Meep, on r2SCAN gives Ni6ZrSi6 (P6/mmm, No. 191) a 248 nm extinction ratio as a wire-grid polarizer of 38.3 dB and a TM transmittance of the wire-grid polarizer at 248 nm of 43 %.
Meep, on r2SCAN predicts that Hf4PdC3 (R-3m) has a 248 nm extinction ratio as a wire-grid polarizer of 31.8 dB and a TM transmittance of the wire-grid polarizer at 248 nm of 44 %.
Meep, on r2SCAN gives Ag4MgSc3 (P4/mmm, No. 123) a 248 nm extinction ratio as a wire-grid polarizer of 22.1 dB and a TM transmittance of the wire-grid polarizer at 248 nm of 44 %.
Meep, on r2SCAN predicts that Pd12Zr3Mg (P4/mmm, No. 123) has a 248 nm extinction ratio as a wire-grid polarizer of 25.2 dB and a TM transmittance of the wire-grid polarizer at 248 nm of 50 %.
Meep, on PBEsol predicts that AgNiLa (Cmcm, No. 63) (gap: HSE06, wavelength: 248, period: 100, width: 30, height: 150) has a 248 nm extinction ratio as a wire-grid polarizer of 21.7 dB and a TM transmittance of the wire-grid polarizer at 248 nm of 46 %.
Meep, on r2SCAN gives AuCaP (P63/mmc, No. 194) a 248 nm extinction ratio as a wire-grid polarizer of 29.4 dB and a TM transmittance of the wire-grid polarizer at 248 nm of 44 %.
Meep, on r2SCAN gives Fe6VGe (R-3m, No. 166) a 248 nm extinction ratio as a wire-grid polarizer of 24.0 dB and a TM transmittance of the wire-grid polarizer at 248 nm of 48 %.
Meep, on r2SCAN with the gap of HSE06 predicts that Cs2U3O8(TeO3)2 (P-1) has a 248 nm extinction ratio as a wire-grid polarizer of 8.3 dB and a TM transmittance of the wire-grid polarizer at 248 nm of 70 %.